Computed values

[r2SCAN meta-GGA] orthorhombic Pt4Ba2AsP (F222): volume = 27 Å³/atom
[DFT (PBEsol)] SrZn2Sn2 (P21/m): volume = 24 Å³/atom